Calculated properties

Q: What does GGA-PBEsol give for Ta3TiSi8 (tantalum titanium silicide) [C222] (-1.2% uniaxial strain along [010])?
A: The volume is 14 Å³ per atom.

Task: estimate the GGA-PBE result for IrTe2 [P-3m1].
Answer: lowest optical phonon at the zone centre (negative if imaginary) 116.6 cm⁻¹

Q: What does PW91 give for intermetallic LuYZrTa [Pmm2]?
A: The density of states within about 0.2 eV of the Fermi level is 1.067 states/eV per atom and the mean Fermi velocity is 2.405 10⁵ m/s.

Q: What does MACE-MPA-0 (machine-learned potential) give for ZnSnO3 (zinc tin oxide) [C2/m] (-1.5% uniaxial strain along [001])?
A: The volume is 13 Å³ per atom.

Task: estimate the GGA-PBEsol result for HfZr3Si4 (hafnium zirconium silicide) [Pm] (on the lattice of HfTi3Si4).
Answer: mean distance to the nearest neighbour 2.484 Å and mean distance from the Zr site to its 7 nearest neighbours 2.646 Å

Q: What does GGA-PBEsol give for Mn2OS [R-3m] (spins alternating (10-11) planes)?
A: The net magnetic moment is 0.0 μB per atom.

Q: What does GGA-PBEsol give for Tl3ClBr2 [P-6m2]?
A: The elastic constant C13 is 20.61 GPa, the elastic constant C33 is 38.16 GPa and the elastic constant C44 is 12.99 GPa.

Task: estimate the GGA-PBE result for orthorhombic MnNiGe (+2.4% uniaxial strain along [010]).
Answer: volume 13 Å³ per atom